- AgLiO (silver lithium oxide) in No. 123, under 2.5 GPa pressure: DFT (r2SCAN) (remark: doubtful) density of states within about 0.2 eV of the Fermi level 0.071 states/eV per atom
- V₂CP in No. 123: DFT-PBE density of states within about 0.2 eV of the Fermi level 0.799 states/eV per atom, mean Fermi velocity 3.987 10⁵ m/s
- TiReS₄ (titanium rhenium sulfide) in No. 187: DFT (LDA) density of states within about 0.2 eV of the Fermi level 0.739 states/eV per atom, largest spin moment on one atom 0.000 μB
- RuNiCuAl intermetallic in No. 99, -1% [001] uniaxial strain: RPBE density of states within about 0.2 eV of the Fermi level 1.076 states/eV per atom, mean Fermi velocity 2.452 10⁵ m/s, energy relative to the unstrained cell 0.373 meV/atom, uniaxial stress, positive in tension -0.960 GPa
- RuCr₃CN₃ in No. 156: DFT-PBE density of states within about 0.2 eV of the Fermi level 0.701 states/eV per atom
- Cs₂AuInI₆ (cesium gold indium iodide) in No. 123: SCAN density of states within about 0.2 eV of the Fermi level 0.103 states/eV per atom
- HfSTe, freestanding sheet, under an in-plane biaxial strain of +1.2%: DFT (LDA) density of states within about 0.2 eV of the Fermi level 0.169 states/eV per atom
- A15 SnNb₃: DFT-PBEsol density of states within about 0.2 eV of the Fermi level 1.421 states/eV per atom
- Cd₃Cu₅ intermetallic in No. 25: DFT-PBEsol density of states within about 0.2 eV of the Fermi level 0.323 states/eV per atom
- Ag3Cu3Sn2 in Pmm2, +1% biaxial strain in the (001) plane: DFT-PBE density of states within about 0.2 eV of the Fermi level 0.253 states/eV per atom
- ordered NiGe₀.₂₅Si₀.₇₅ in No. 6, +0.75% shear, axes [100] and [001]: DFT-PBE density of states within about 0.2 eV of the Fermi level 0.300 states/eV per atom, energy relative to the unstrained cell 0.276 meV/atom, shear stress 0.933 GPa
- GeSn4C in Imm2: DFT (LDA) density of states within about 0.2 eV of the Fermi level 0.307 states/eV per atom
- Zn2SeTe in P-6m2: DFT-PBEsol density of states within about 0.2 eV of the Fermi level 0.230 states/eV per atom, mean Fermi velocity 5.643 10⁵ m/s
- HfTaNbN₃ (hafnium tantalum niobium nitride) in No. 107: SCAN density of states within about 0.2 eV of the Fermi level 0.335 states/eV per atom
- Ge₉C in No. 8, -1.5% biaxial strain parallel to (010): DFT (r2SCAN) density of states within about 0.2 eV of the Fermi level 0.064 states/eV per atom
- TiHfCN in P4/mmm, +0.5% biaxial strain in the (001) plane: optB88-vdW density of states within about 0.2 eV of the Fermi level 0.294 states/eV per atom, mean Fermi velocity 6.641 10⁵ m/s, energy relative to the unstrained cell 1.144 meV/atom, mean in-plane stress, positive in tension 3.212 GPa